Computed values

Formula  Space group  Case  experiment  Functional  Remark  Result
Ag3SO4F  #215  -2% uniaxial deformation along [110]  -  hybrid DFT (HSE06)  -  ρ 5.644 g/cc; mean nearest-neighbour distance 1.931 angstrom; minimum first-shell distance around O 1.477 angstrom; distance from oxygen to the furthest atom in its first coordination sphere 1.480 angstrom; average Poisson strain 0.940 %
BaNi2Pb2O7  #139  -  -  DFT (r2SCAN)  not the ground state  ρ 8.093 g/cc; mean nearest-neighbour distance 2.196 angstrom; a-axis lattice constant 4.298 angstrom; lattice constant c 17.35 angstrom; Pb-site bond length averaged over the 6 nearest neighbours 2.142 angstrom
ZrCuGe2  P4/nmm  -  -  DFT (r2SCAN)  -  ρ 7.552 g/cc; mean nearest-neighbour distance 2.601 angstrom; a-axis lattice constant 3.788 angstrom; lattice constant c 9.194 angstrom; Cu-site bond length averaged over the 4 nearest neighbours 2.459 angstrom
Ta2Ti3VC3  #156  -  -  DFT (r2SCAN)  -  ρ 8.420 g/cc; mean nearest-neighbour distance 2.117 angstrom; a-axis lattice constant 3.046 angstrom; lattice constant c 14.54 angstrom; Ti-site bond length averaged over the 3 nearest neighbours 2.120 angstrom
CaBr2  #166  -  CaBr2 (Pnnm): density = 3.353 g/cm³ (given as specific gravity)  r2SCAN+D3(BJ)  -  ρ 3.419 g/cc; mean nearest-neighbour distance 2.900 angstrom; a-axis lattice constant 4.243 angstrom; lattice constant c 18.68 angstrom; Br-site bond length averaged over the 3 nearest neighbours 2.900 angstrom
NbMo2Rh  Ama2  -  -  DFT (PBEsol)  -  ρ 10.38 g/cc; mean nearest-neighbour distance 2.557 angstrom; a-axis lattice constant 4.979 angstrom; lattice parameter b 7.082 angstrom; lattice constant c 7.034 angstrom; Rh-site bond length averaged over the 12 nearest neighbours 2.789 angstrom
Ag2NbAsO6  P-1  -  -  DFT (r2SCAN)  -  ρ 5.524 g/cc; mean nearest-neighbour distance 1.834 angstrom; a-axis lattice constant 6.410 angstrom; lattice parameter b 6.714 angstrom; lattice constant c 7.412 angstrom; Nb-site bond length averaged over the 4 nearest neighbours 1.939 angstrom
Rh3Ir  Pm-3m  +3% uniaxial strain along [001]  -  DFT (r2SCAN)  -  ρ 14.85 g/cc; mean nearest-neighbour distance 2.672 angstrom; minimum first-shell distance around Ir 2.672 angstrom; distance from iridium to the furthest atom in its first coordination sphere 2.724 angstrom; average Poisson strain -0.839 %
Hf6Sc2In  #71  -  -  DFT (r2SCAN)  -  ρ 10.51 g/cc; mean nearest-neighbour distance 3.136 angstrom; a-axis lattice constant 4.369 angstrom; lattice parameter b 9.571 angstrom; lattice constant c 9.637 angstrom; average distance d_avg from Sc to the 12 nearest atoms 3.168 angstrom
Cu2CdSiSSe3  Cm  -  -  hybrid DFT (HSE06)  -  ρ 5.096 g/cc; mean nearest-neighbour distance 2.298 angstrom; a-axis lattice constant 8.011 angstrom; lattice parameter b 8.051 angstrom; lattice constant c 6.707 angstrom; lattice angle β of the conventional cell 126.1 deg
ScMgPd6  #123  -  -  DFT (r2SCAN)  -  ρ 9.504 g/cc; mean nearest-neighbour distance 2.790 angstrom; a-axis lattice constant 3.960 angstrom; lattice constant c 7.885 angstrom; Sc-site bond length averaged over the 12 nearest neighbours 2.801 angstrom
NbRhAg2  #123  -  -  DFT (PBEsol)  -  ρ 10.65 g/cc; mean nearest-neighbour distance 2.637 angstrom; a-axis lattice constant 3.730 angstrom; lattice constant c 4.615 angstrom; Ag-site bond length averaged over the 12 nearest neighbours 2.857 angstrom
SrCaLa4C2Sn2  #139  -  -  DFT (r2SCAN)  -  ρ 5.567 g/cc; mean nearest-neighbour distance 2.803 angstrom; a-axis lattice constant 7.365 angstrom; lattice constant c 10.39 angstrom; average distance d_avg from Ca to the 2 nearest atoms 2.528 angstrom; average distance d_avg from Sr to the 2 nearest atoms 2.668 angstrom
ellisite (Tl3AsS3)  -  -  density = 7.18 g/cm³ (ellisite, calculated from X-ray cell), a = 9.571, c = 6.989 Å (ellisite, hexagonal axes, X-ray diffraction)  DFT (r2SCAN)  -  ρ 6.721 g/cc; mean nearest-neighbour distance 2.596 angstrom; a-axis lattice constant 9.709 angstrom; lattice constant c 7.120 angstrom; As-site bond length averaged over the 3 nearest neighbours 2.260 angstrom
Pd3Al  #221  -  -  DFT (r2SCAN)  -  ρ 9.908 g/cc; mean nearest-neighbour distance 2.738 angstrom; a-axis lattice constant 3.872 angstrom; Al-site bond length averaged over the 12 nearest neighbours 2.738 angstrom
SrCuCrAs2  #22  -  -  DFT (r2SCAN)  -  ρ 5.710 g/cc; mean nearest-neighbour distance 2.641 angstrom; average distance d_avg from Sr to the 20 nearest atoms 3.636 angstrom